Computed values

calcium sulfate (space group F-43m), -1% [111] uniaxial strain / PET-MAD-S 1.6 (machine-learned potential) / strain-induced change in total energy 0.062 meV atom⁻¹ / uniaxial normal stress (compression negative) -0.133 GPa
Ti₃V₂CN₄ (space group R3m), [0001], [1-100] shear strain component = +5.4% / PET-MAD-S 1.6 (machine-learned potential) / strain-induced change in total energy 16.31 meV atom⁻¹ / τ 10.63 GPa
NaNbOH₃ (space group P-1), external pressure of 6 GPa / PBEsol / calculated band gap Eg 0.00 eV
PtSe2, sheet, on the lattice of PtS2 / PBE / mean nearest-neighbour (NN) spacing 2.498 angstrom / vertical distance between the top and bottom atoms 2.823 angstrom / mean distance between the selenium site and the 3 closest atoms 2.498 angstrom
In₂GaTe₂S₂ (space group Pm), +1% [100] uniaxial strain / PBE+D3(BJ) / a-axis lattice constant 7.446 angstrom / b 4.078 angstrom / cell parameter along the c axis 13.11 angstrom / ρ 5.168 g/cc / mean nearest-neighbour (NN) spacing 2.584 angstrom / shortest bond length from Ga to its first coordination sphere 2.268 angstrom
BaMgFeH₆ (space group F-43m) / PBEsol (remark: doubtful) / wavenumber of the lowest-lying optical phonon at the Brillouin zone centre (negative if imaginary) 79.16 cm⁻¹
Pb₂TiSnO₆ (space group Fm-3m), +1% [110] uniaxial strain / PBEsol / V/N 12.8 Å³ per atom
ordered Mg₀.₇₅Zn₀.₂₅O (space group P4/mmm), external pressure of 10 GPa / LDA / V/N 8.7 Å³ per atom